DFT results

- HfTiCBr$_2$ (P3m1): HSE06 hybrid DFT theoretical band gap 0.00 eV
- HfCoB4 (Pbam): r2SCAN meta-GGA theoretical band gap 0.00 eV
- ordered Mg$_{0.75}$Cd$_{0.25}$O (Pmn2$_1$): HSE06 hybrid DFT theoretical band gap 3.72 eV
- LiInSiO4 (Pnma): HSE06 hybrid DFT theoretical band gap 5.08 eV
- C$_{12}$H$_{12}$N$_2$O$_2$S$_2$Zn (Fdd2): r2SCAN+rVV10 theoretical band gap 2.38 eV
- Ag$_3$Ni$_2$PtO$_6$ (C2/m): HSE06 hybrid DFT theoretical band gap 0.00 eV
- CuMg$_{30}$NiO$_{32}$ (P4/mmm): r2SCAN+U theoretical band gap 0.73 eV
- LiNp$_2$I$_8$ (P-1): HSE06 hybrid DFT theoretical band gap 0.41 eV